DFT results

[RPBE] Ni grain boundary diffusion along the Σ9 (221)[1-10] symmetric tilt boundary in fcc Cu (remark: the same calculation in r2SCAN missed its lab check): segregation energy from the Cu lattice interior, most stable bulk site as reference (negative = stable segregation) = 0.00 eV